Computed values

harmonic transition-state theory on RPBE//rev-vdW-DF2 gives scission of surface-bound CHCCH into surface-bound CHC and CH on Ir(100) a log10 of the forward rate constant in s⁻¹ at 200 °C of 2.7, a log10 of the forward rate constant in s⁻¹ at 300 °C of 4.5, a log10 of the forward rate constant in s⁻¹ at 400 °C of 5.8 and a base-10 logarithm of the per-site reverse rate constant in s⁻¹ at 300 °C and unit coverages of -2.9.